formula  space group  system  functional  result
CdAuIn  F-43m  -  r²SCAN  density of electronic states g(E) within roughly 0.4 eV on either side of the Fermi level 0.333 states/eV per atom
PdPtSi  P4/nmm, No. 129  -  HSEsol  density of electronic states g(E) within roughly 0.4 eV on either side of the Fermi level 0.159 states/eV per atom
Au4Zn3In  P4/mmm  neutral Au vacancy, 32-atom cell  GGA-PBEsol  density of electronic states g(E) within roughly 0.4 eV on either side of the Fermi level 0.276 states/eV per atom
NbPdSi  Pnma  -  r²SCAN  density of electronic states g(E) within roughly 0.4 eV on either side of the Fermi level 0.527 states/eV per atom
Hf5Te8  C2/m, No. 12  -  rev-vdW-DF2  density of electronic states g(E) within roughly 0.4 eV on either side of the Fermi level 0.486 states/eV per atom
Ag3S3Te  P2_1/m, No. 11  -  r²SCAN+SOC  density of electronic states g(E) within roughly 0.4 eV on either side of the Fermi level 0.221 states/eV per atom
SrIrZnO5  C2/c  -  MGGAC  density of electronic states g(E) within roughly 0.4 eV on either side of the Fermi level 0.154 states/eV per atom; spin polarisation in the vicinity of the Fermi level 46.85 %; maximum spin magnetic moment on a single atom 1.567 Bohr magnetons
La7Zr  Fm-3m, No. 225  substitutional lutetium impurity at the lanthanum site (LuLa) (next to 12 La), on 1 of 28 sublattice sites  SOGGA11  density of electronic states g(E) within roughly 0.4 eV on either side of the Fermi level 1.572 states/eV per atom
AuPt4Sn  P2_1/m, No. 11  substitutional silver impurity at the platinum site (AgPt) (next to 1 Au, 10 Pt and 1 Sn), on 1 of 16 sublattice sites  HSE  density of electronic states g(E) within roughly 0.4 eV on either side of the Fermi level 0.308 states/eV per atom
C4Mo3NbTi4  R3m, No. 160  neutral hydrogen at an interstitial site (H_i), 24-atom supercell  HSE  density of electronic states g(E) within roughly 0.4 eV on either side of the Fermi level 0.540 states/eV per atom
Ni2CuS6  C2/m  -  HISS+SOC  density of electronic states g(E) within roughly 0.4 eV on either side of the Fermi level 0.261 states/eV per atom
Au4PdSn  P-1, No. 2  -  GGA-PBEsol  density of electronic states g(E) within roughly 0.4 eV on either side of the Fermi level 0.340 states/eV per atom
BaPdZnSb2  Cmme  Pb substituting for Sb (4-fold site), 1 in 12  GGA-PBEsol  density of electronic states g(E) within roughly 0.4 eV on either side of the Fermi level 0.289 states/eV per atom
Ba4LaMg5  P4/mmm, No. 123  neutral missing barium atom (VBa) (8-fold site), 40-atom supercell  r²SCAN  density of electronic states g(E) within roughly 0.4 eV on either side of the Fermi level 0.995 states/eV per atom
Co2FeMn2Pd  P4mm, No. 99  -  r²SCAN+rVV10  density of electronic states g(E) within roughly 0.4 eV on either side of the Fermi level 0.417 states/eV per atom; spin polarisation in the vicinity of the Fermi level 5.83 %; maximum spin magnetic moment on a single atom 3.754 Bohr magnetons
SSb2Sc3  P-3m1, No. 164  neutral missing antimony atom (VSb), 24-atom supercell  AM05  density of electronic states g(E) within roughly 0.4 eV on either side of the Fermi level 0.479 states/eV per atom